Computed values

BeMgCd₂Te₄ (P4̄2m, No. 111) by r2SCAN => ΔH_f -0.6 eV atom⁻¹
InSc₃N₂As₂ (P3m1, No. 156) by PBEsol (remark: without LO-TO splitting) => highest phonon wavenumber at q = 0 (without LO–TO splitting) 559 cm-1
Ti2Mo3WC3 (P3m1) by PBEsol => ρ 9.063 g/cm³, mean distance to the closest neighbouring atom 2.101 Å, a-axis length 3.011 Å, length of lattice vector c 14.09 Å, ⟨d⟩ from the Mo site to its 3 NNs 2.099 Å
SrAg₆F₈ (R3̄, No. 148) by PBEsol (remark: doubtful: it relaxed to a cell whose proportions differ from the given one's by over 8%) => calculated direct gap E_g,dir 0.815 eV